DFT results

Crystal & Symmetry & Method & Unsigned quadrupole coupling constant (QCC) of Mg [MHz] & Frequency of the uppermost Mg NQR line [MHz] & V$_{zz}$(Ge) [×10²¹ V/m²] & η$_{Q}$(Ge) & Unsigned quadrupole coupling constant (QCC) of Ge [MHz] & Frequency of the uppermost Ge NQR line [MHz] \\
\hline
MgCuGe$_{2}$O$_{6}$ & C2/c & r2SCAN+U & 4.16 & 1.17 & -9.53 & 0.34 & 45.2 & 7.46 \\